At the DFT (PBEsol) level, KTaO₃ crystallized in a perovskite lattice ((001) film at 0% biaxial strain, space group Pm-3m, pseudocubic axes a ≤ b, single domain at 0 K and fixed strain) (remark: the same calculation in r2SCAN+rVV10 missed its lab check; the soft mode is very sensitive to the pseudopotentials) shows a ⟨εs⟩ of 330, an out-of-plane static dielectric constant of 318, a static relative permittivity along the a axis of 336, a b-axis static k value of 336 and a c-axis static κ of 318.

At the DFT (PBEsol) level, SrTiO₃ (perovskite, 4 f.u. cell, 1 Ba in place of Sr) ((111) film at +2% biaxial strain, space group Pm, pseudocubic axes a ≤ b ≤ c, single domain at 0 K and fixed strain) (remark: the same calculation in r2SCAN+rVV10 missed its lab check; for one orientation of the dopants; the cell is polar, so this may be a frozen ferroelectric's response; omits the quantum motion that keeps real SrTiO3 non-polar) shows a ⟨εs⟩ of 82.4, an out-of-plane static dielectric constant of 70.2, a static relative permittivity along the a axis of 63.5, a b-axis static k value of 91.9 and a c-axis static κ of 91.9.

According to DFT-LDA, Hf₀.₅Zr₀.₅O₂ in the tetragonal P42/nmc structure with La replacing 6.25% of the cations, charge-balanced by vacancies on 1.56% of the O sites (clamped to the polar phase's (111) plane at -2% biaxial strain, in its own lowest orientation, one quasi-random Hf15Zr15La2O63 cell) (remark: the same calculation in r2SCAN+rVV10 missed its lab check; the tetragonal cell is distorted, and is tetragonal only on average) has a direction-averaged clamped-strain static permittivity of 28.6, a clamped out-of-plane static dielectric constant, with the fourfold axis tilted about 55° from the normal of 27.2, a lowest principal low-frequency permittivity at constant strain, electronic plus ionic of 20.8, an intermediate principal low-frequency dielectric constant at constant strain, ionic plus electronic of 29.9 and a largest principal static dielectric constant at fixed strain of 35.3.

According to r2SCAN meta-GGA, cerium-doped ZrO₂ in the polar Pca2_1 phase, Ce on 6.25% of cation sites ((111) film at 0% biaxial strain, one quasi-random Zr30Ce2O64 cell) (remark: not checked against measurements) has a direction-averaged clamped-strain static permittivity of 27.3, an εzz^S (static, z along the film normal) of 27.5, a tr(ε∞)/3 of 5.16, a static dielectric constant along the long a axis at fixed strain of 22.9, a constant-strain static dielectric constant, b-axis component of 29.3 and an ε33^S (static, polar axis c) of 29.7.

According to DFT-LDA, monoclinic (P21/c) Hf0.5Zr0.5O2 with Mg on 6.25% of the cation sites and compensating vacancies on 3.12% of the O sites (clamped to the polar phase's (001) plane at +2% biaxial strain, in its own lowest orientation, one quasi-random Hf15Zr15Mg2O62 cell) (remark: not checked against measurements) has a direction-averaged clamped-strain static permittivity of 17.6, a low-frequency clamped dielectric constant normal to the film, long and twofold axes in-plane of 19.3, a tr(ε∞)/3 of 4.97, a lowest principal low-frequency permittivity at constant strain, electronic plus ionic of 15.4, an intermediate principal low-frequency dielectric constant at constant strain, ionic plus electronic of 18.1 and a largest principal static dielectric constant at fixed strain of 19.3.

According to DFT-LDA, Al-doped polar orthorhombic HfO₂ (Pca2₁) with Al on 12.5% of cation sites, compensating vacancies on 3.12% of O sites, and the dopants filling adjacent cation planes normal to b in turn (stress-free, Hf28Al4O62 cell) has a direction-averaged clamped-strain static permittivity of 21.1, a static dielectric constant along the long a axis at fixed strain of 19.5, a constant-strain static dielectric constant, b-axis component of 21.0 and an ε33^S (static, polar axis c) of 22.8.

According to r2SCAN meta-GGA, tetragonal P42/nmc HfO₂ co-doped with V on 6.25% of cation sites and N on 3.12% of anion sites (stress-free, one quasi-random Hf30V2O62N2 cell) (remark: the same calculation in r2SCAN+rVV10 missed its lab check; the tetragonal cell is distorted, and is tetragonal only on average; functionals disagree widely) has a direction-averaged clamped-strain static permittivity of 46.8, a lowest principal low-frequency permittivity at constant strain, electronic plus ionic of 20.0, an intermediate principal low-frequency dielectric constant at constant strain, ionic plus electronic of 56.1 and a largest principal static dielectric constant at fixed strain of 64.4.

According to DFT-LDA, Ruddlesden-Popper Sr5Ti4O13 ((001) film clamped to the lattice of SrRuO3, space group C2/c, the ideal Ruddlesden-Popper cell's axes a ≤ b, single domain at 0 K and fixed strain) (remark: the same calculation in r2SCAN+rVV10 missed its lab check; functionals disagree on whether it's polar) has a ⟨εs⟩ of 363, an out-of-plane static dielectric constant of 42.5, a static relative permittivity along the a axis of 520, a b-axis static k value of 520 and a c-axis static κ of 42.5.

At the r2SCAN meta-GGA level, HfO₂:Ti (12.5 cat%) in the monoclinic P21/c phase (clamped to the polar phase's (001) plane at +2% biaxial strain, in its own lowest orientation, one quasi-random Hf28Ti4O64 cell) (remark: not checked against measurements) shows a direction-averaged clamped-strain static permittivity of 20.2, a low-frequency clamped dielectric constant normal to the film, long and twofold axes in-plane of 23.7, a tr(ε∞)/3 of 4.78, a lowest principal low-frequency permittivity at constant strain, electronic plus ionic of 16.0, an intermediate principal low-frequency dielectric constant at constant strain, ionic plus electronic of 20.8 and a largest principal static dielectric constant at fixed strain of 23.9.

At the r2SCAN+rVV10 level, Ba-substituted polar orthorhombic ZrO₂ with Ba on 3.12% of cation sites and 1.56% of the O sites vacant to compensate it ((001) film at -1% biaxial strain, one quasi-random Zr31BaO63 cell) (remark: not checked against measurements) shows a direction-averaged clamped-strain static permittivity of 24.4, an εzz^S (static, z along the film normal) of 27.1, a tr(ε∞)/3 of 5.03, a static dielectric constant along the long a axis at fixed strain of 21.1, a constant-strain static dielectric constant, b-axis component of 24.9 and an ε33^S (static, polar axis c) of 27.1.

According to HSE06 hybrid DFT, Mg-substituted polar orthorhombic ZrO₂ with Mg on 9.38% of cation sites and 4.69% of the O sites vacant to compensate it (stress-free, one quasi-random Zr29Mg3O61 cell) (remark: a more distorted form of the stress-free polar phase is lower) has a direction-averaged clamped-strain static permittivity of 26.5, a static dielectric constant along the long a axis at fixed strain of 20.7, a constant-strain static dielectric constant, b-axis component of 25.3 and an ε33^S (static, polar axis c) of 33.4.

At the DFT-LDA level, tetragonal (P42/nmc) ZrO2 with In on 6.25% of the cation sites and Nb on 6.25% of the cation sites (stress-free, one quasi-random Zr28In2Nb2O64 cell) (remark: the same calculation in r2SCAN+rVV10 missed its lab check) shows a direction-averaged clamped-strain static permittivity of 51.9, a lowest principal low-frequency permittivity at constant strain, electronic plus ionic of 19.5, an intermediate principal low-frequency dielectric constant at constant strain, ionic plus electronic of 66.4 and a largest principal static dielectric constant at fixed strain of 69.7.

At the HSE06 hybrid DFT level, Co-substituted polar orthorhombic Hf₀.₅Zr₀.₅O₂ with Co on 9.38% of cation sites and 4.69% of the O sites vacant to compensate it (stress-free, one quasi-random Zr15Hf14Co3O61 cell) shows a direction-averaged clamped-strain static permittivity of 24.2, a static dielectric constant along the long a axis at fixed strain of 19.8, a constant-strain static dielectric constant, b-axis component of 24.3 and an ε33^S (static, polar axis c) of 28.6.

According to r2SCAN+rVV10, the tetragonal polymorph of Hf₀.₂₅Zr₀.₇₅O₂ (P42/nmc) with cerium replacing 3.12% of the host cations (stress-free, one quasi-random Zr24Hf7CeO64 cell) (remark: this method missed its lab check) has a direction-averaged clamped-strain static permittivity of 52.9, a lowest principal low-frequency permittivity at constant strain, electronic plus ionic of 18.6, an intermediate principal low-frequency dielectric constant at constant strain, ionic plus electronic of 68.3 and a largest principal static dielectric constant at fixed strain of 71.8.

At the DFT (PBEsol) level, Al-substituted polar orthorhombic ZrO₂ with Al on 6.25% of cation sites and 1.56% of the O sites vacant to compensate it ((111) film at 0% biaxial strain, one quasi-random Zr30Al2O63 cell) (remark: not checked against measurements) shows a direction-averaged clamped-strain static permittivity of 31.0, an εzz^S (static, z along the film normal) of 33.3, a tr(ε∞)/3 of 5.39, a static dielectric constant along the long a axis at fixed strain of 22.3, a constant-strain static dielectric constant, b-axis component of 29.7 and an ε33^S (static, polar axis c) of 40.9.

At the HSE06 hybrid DFT level, polar orthorhombic (Pca21) ZrO2 with Cr on 12.5% of the cation sites and compensating vacancies on 3.12% of the O sites (stress-free, one quasi-random Zr28Cr4O62 cell) shows a direction-averaged clamped-strain static permittivity of 24.4, a static dielectric constant along the long a axis at fixed strain of 21.5, a constant-strain static dielectric constant, b-axis component of 24.7 and an ε33^S (static, polar axis c) of 27.0.

According to DFT (PBEsol), monoclinic P21/c HfO₂ with 6.25% cation-site In doping and 1.56% of O sites vacant for charge compensation (clamped to the polar phase's (111) plane at 0% biaxial strain, in its own lowest orientation, one quasi-random Hf30In2O63 cell) (remark: not checked against measurements) has a direction-averaged clamped-strain static permittivity of 24.9, an εzz(0) at fixed strain, z along the film normal, long axis ≈55° and twofold axis ≈55° from z, z within its acute angle of 21.2, a tr(ε∞)/3 of 4.91, a lowest principal low-frequency permittivity at constant strain, electronic plus ionic of 16.0, an intermediate principal low-frequency dielectric constant at constant strain, ionic plus electronic of 22.8 and a largest principal static dielectric constant at fixed strain of 36.0.

According to DFT-LDA, rutile TiO₂ ((101) film at +0.5% biaxial strain, space group P21/c, the ideal rutile cell's axes, single domain at 0 K and fixed strain) (remark: the same calculation in r2SCAN+rVV10 missed its lab check; undoped rutile TiO2 comes out much too soft) has a ⟨εs⟩ of 299, an out-of-plane static dielectric constant of 333, a static relative permittivity along the a axis of 231, a b-axis static k value of 239 and a c-axis static κ of 429.

According to DFT-LDA, tetragonal (P42/nmc) ZrO2 with Sr on 6.25% of the cation sites and compensating vacancies on 3.12% of the O sites (clamped to the polar phase's (111) plane at 0% biaxial strain, in its own lowest orientation, one quasi-random Zr30Sr2O62 cell) (remark: the same calculation in r2SCAN+rVV10 missed its lab check) has a direction-averaged clamped-strain static permittivity of 36.3, a clamped out-of-plane static dielectric constant, with the fourfold axis tilted about 55° from the normal of 31.9, a lowest principal low-frequency permittivity at constant strain, electronic plus ionic of 24.7, an intermediate principal low-frequency dielectric constant at constant strain, ionic plus electronic of 40.4 and a largest principal static dielectric constant at fixed strain of 43.9.

According to r2SCAN+rVV10 with PBEsol's Born charges and ε∞, an anatase TiO₂ supercell of 8 formula units with 4 Ga and 4 Ta substituting for Ti (lowest arrangement found, stress-free, space group P2/c, the ideal anatase cell's axes a ≤ b, single domain at 0 K and fixed strain) (remark: this method missed its lab check) has a ⟨εs⟩ of 14.3, a static relative permittivity along the a axis of 14.6, a b-axis static k value of 14.6 and a c-axis static κ of 13.7.

At the r2SCAN+rVV10 level, Pca2_1 Hf₀.₅Zr₀.₅O₂:(Al,Si) with 12.5% Al and 6.25% Si on the cation sublattice and 3.12% charge-compensating V_O on the O sublattice (stress-free, one quasi-random Hf13Zr13Al4Si2O62 cell) (remark: the polar phase is strongly distorted) shows a direction-averaged clamped-strain static permittivity of 24.5, a static dielectric constant along the long a axis at fixed strain of 20.0, a constant-strain static dielectric constant, b-axis component of 25.7 and an ε33^S (static, polar axis c) of 27.8.

According to r2SCAN meta-GGA, monoclinic P21/c Hf₀.₅Zr₀.₅O₂ with 3.12% cation-site Mg doping and 1.56% of O sites vacant for charge compensation (clamped to the polar phase's (111) plane at -1% biaxial strain, in its own lowest orientation, one quasi-random Zr16Hf15MgO63 cell) (remark: not checked against measurements; the monoclinic phase is strongly distorted) has a direction-averaged clamped-strain static permittivity of 23.3, an εzz(0) at fixed strain, z along the film normal, long axis ≈55° and twofold axis ≈55° from z, z within its acute angle of 21.2, a tr(ε∞)/3 of 4.63, a lowest principal low-frequency permittivity at constant strain, electronic plus ionic of 16.2, an intermediate principal low-frequency dielectric constant at constant strain, ionic plus electronic of 22.3 and a largest principal static dielectric constant at fixed strain of 31.5.

At the DFT (PBEsol) level, Mg-substituted polar orthorhombic Hf₀.₅Zr₀.₅O₂ with Mg on 6.25% of cation sites and 3.12% of the O sites vacant to compensate it (stress-free, one quasi-random Hf15Zr15Mg2O62 cell) shows a direction-averaged clamped-strain static permittivity of 24.3, a static dielectric constant along the long a axis at fixed strain of 20.8, a constant-strain static dielectric constant, b-axis component of 25.4 and an ε33^S (static, polar axis c) of 26.6.

At the DFT-LDA level, polar orthorhombic (Pca21) HfO2 with Ba on 6.25% of the cation sites and Mo on 6.25% of the cation sites (stress-free, one quasi-random Hf28Ba2Mo2O64 cell) shows a direction-averaged clamped-strain static permittivity of 26.6, a static dielectric constant along the long a axis at fixed strain of 22.8, a constant-strain static dielectric constant, b-axis component of 30.3 and an ε33^S (static, polar axis c) of 26.7.